Calculated properties

Crystal  Space group  System  Method  Mean distance to the closest neighbouring atom [angstrom]  Separation of the film's two opposite outermost atomic planes [angstrom]  Shortest interatomic distance [angstrom]
Au3AgIn  P3m1  (11-20) surface, 9.2 Å film  DFT (PBE)  2.792  6.960  2.750